DFT results

When a Pb_Ga center (site 2 of 4) in AsGa4In2P5 (space group P3m1, No. 156) (1 out of 16) is calculated with optB88-vdW (remark: doubtful: it includes the strain energy of another functional's geometry), the substitution energy is 1.8 eV.
When the (010) face of Ba2PtAs2 (barium platinum arsenide) (space group C2/m, No. 12) (8.5 Å slab) is calculated with DFT (PBEsol), the surface energy is 0.8 J/m².
We ran DFT-LDA on a Ga_Hg center in ordered Hg0.25Zn0.75Te (space group Pmn21, No. 31) (1 out of 4) (remark: doubtful: it includes the strain energy of another functional's geometry) and found that its substitution energy is 0.5 eV.
We ran DFT-LDA on the (110) surface of RuPtNi2 (space group P4/mmm) (7.4 Å film) and found that its density of states within about 0.2 eV of the Fermi level is 1.532 states/eV per atom.
We ran hybrid DFT (HSE06) on the intermetallic Mg8Ag6Sn(0001) surface (space group R-3, No. 148) (11.2 Å slab) (remark: doubtful) and found that its density of states within about 0.2 eV of the Fermi level is 0.292 states/eV per atom.
When a Sb_Ge center (site 2 of 6) in ordered Sn0.3Ge0.6Si0.1 (space group Cm, No. 8) (1 out of 18) is calculated with DFT (PBEsol), the density of states within about 0.4 eV of the Fermi level is 0.186 states/eV per atom.
We ran DFT (PBEsol) on a neutral Ga_In center (site 1 of 2) in Sc3In3Ga2N8 (scandium indium gallium nitride) (space group C2/m, No. 12) (48-atom supercell, referenced to the pure elements) and found that its defect formation energy is -0.7 eV.
When Ga3N2P (space group C2, No. 5) is calculated with DFT (PBEsol), the volume is 14 Å³ per atom.
When a neutral Ta vacancy (site 2 of 7) in Ta13W3 (space group Amm2) (32-atom cell, Ta-rich) is calculated with N12 (remark: doubtful: it includes the strain energy of another functional's geometry), the defect formation energy is 3.5 eV.
When Au3Cu3Ga (space group P63/m) is calculated with DFT (r2SCAN), the volume is 15 Å³ per atom.
When a Se_As center (site 3 of 4) in As4Ga5InN2 (space group Pm, No. 6) (1 out of 8) is calculated with BEEF-vdW (remark: doubtful: it includes the strain energy of another functional's geometry), the substitution energy is -0.4 eV.
We ran DFT (PBEsol) on ThPd2Ge2 (space group I4/mmm) and found that its energy of formation is -0.9 eV per atom.